Simulation summary

At the r2SCAN level, LiCo5Al6 (space group Cmmm, No. 65) shows a reflectance dip wavelength of 390 nm and a R at the reflectance dip of 31 %.
According to r2SCAN, ZnInAl (space group Pm) has a reflectance dip wavelength of 740 nm and a R at the reflectance dip of 74 %.